Computed values

PET-OMAD-S (machine-learned potential) run on VHf2TaC4 [R-3m] finished: bulk modulus = 267 GPa
DFT (PBEsol) run on MgTl2SiTe4 [I-42m] finished: bulk modulus = 27 GPa
MACE-MPA-0+D3(BJ) (machine-learned potential) run on Ca3Ag3AsP2 [No. 174] finished: bulk modulus = 77 GPa
MACE-MPA-0+D3(BJ) (machine-learned potential) run on ordered LaTa0.5Nb0.5O4 [No. 8] finished: bulk modulus = 133 GPa
PET-OMat-S (machine-learned potential) run on C1b MnPtSn finished: bulk modulus = 110 GPa
hybrid DFT (HSE06) run on VZn3Ga3 [No. 166] finished: bulk modulus = 100 GPa
DFT (r2SCAN) run on TaV5CrGa [No. 25] finished: bulk modulus = 196 GPa
DFT (r2SCAN) run on CuInSeS [No. 9] finished: bulk modulus = 67 GPa
SevenNet-l3i5 (machine-learned potential) run on RhPdNiAl [No. 216] finished: bulk modulus = 200 GPa
SevenNet-l3i5 (machine-learned potential) run on Ta2Fe3Ga [No. 194] finished: bulk modulus = 179 GPa
DFT (PBEsol) run on VNi5 [Cmmm] finished: bulk modulus = 238 GPa
DFT (r2SCAN) run on Sr4AgAu3Bi4 [No. 215] finished: bulk modulus = 48 GPa
DFT (PBEsol) run on ordered Ta0.6Nb0.4N [No. 187] finished: bulk modulus = 353 GPa
DFT (PBEsol) run on ordered PbSnSe0.75Te1.25 [No. 8] finished: bulk modulus = 47 GPa
DFT (PBEsol) run on CaCuBi [No. 216] finished: bulk modulus = 55 GPa
PET-OMat-S (machine-learned potential) run on Y4RuPt3 [No. 123] finished: bulk modulus = 109 GPa
DFT (PBEsol) run on ordered LiBaP0.5Sb0.5 [No. 187] finished: bulk modulus = 37 GPa
DFT (PBEsol) run on HfAgZn [No. 189] finished: bulk modulus = 123 GPa
DFT (PBEsol) run on Pt2CuZn [No. 166] finished: bulk modulus = 213 GPa
DFT (r2SCAN) run on Ru5PtAg4Cu4 [P-1] finished: bulk modulus = 172 GPa
MACE-MPA-0 (machine-learned potential) run on Sc8As4S3 [No. 12] finished: bulk modulus = 79 GPa
DFT (PBEsol) run on In2TeS5 [P1] finished: bulk modulus = 19 GPa
PET-MAD-S 1.6 (machine-learned potential) run on Ba2SrS3 [No. 71] finished: bulk modulus = 47 GPa
PET-OMAD-S (machine-learned potential) run on Li4CuNBr2 [No. 71] finished: bulk modulus = 38 GPa
PET-MAD-S 1.6 (machine-learned potential) run on ordered Mg0.4Cd0.6S0.2Se0.8 [No. 160] finished: bulk modulus = 50 GPa
PET-OMAD-S+D3(BJ) (machine-learned potential) run on SrMg5TeSe5 [P1] finished: bulk modulus = 60 GPa
DFT (r2SCAN) run on Ba2Cu2SO3 [No. 69] finished: bulk modulus = 87 GPa
vdW-DF run on ordered Cs0.5Rb0.5CaH3 [No. 225] finished: bulk modulus = 23 GPa
SevenNet-0 (machine-learned potential) run on Nb5Mo4Fe [P4/mmm] finished: bulk modulus = 223 GPa
SevenNet-0 (machine-learned potential) run on YSc3Al4O12 [No. 6] finished: bulk modulus = 203 GPa
PET-OMat-S (machine-learned potential) run on Ca3PdNi [No. 11] finished: bulk modulus = 37 GPa
DFT (r2SCAN) run on Ru3Co6Cu5 [No. 156] (remark: doubtful) finished: bulk modulus = 206 GPa